First-principles data

wurtzite AlN [P63mc], B on Al's site next to Sc on Al's site, charge -1, spin 1/2, about C1 symmetry, nucleus: N with 4 Al at 1.89 to 1.94 Å and 1 Sc at 2.86 Å, 2.86 Å from the atom with the most spin
functional: DD-PBE0 on HSE06 geometries
¹⁴N isotropic hyperfine coupling constant: 22.8 MHz
¹⁴N dipolar HFCC A_dip (A∥ = A_iso + 2A_dip): 1.08 MHz
¹⁴N nuclear quadrupole coupling constant: 0.56 MHz
spin-up minus spin-down electron count in the atom's Voronoi cell: 0.042 electrons